r2SCAN-D4//ωB97X-D3(BJ) gives gaseous CoCp(CO)(NMe3)⁺ (doublet, cation of: carbonyl(cyclopentadienyl)(trimethylamine)cobalt) a change in electronic energy from doublet to quartet of 1.01 eV.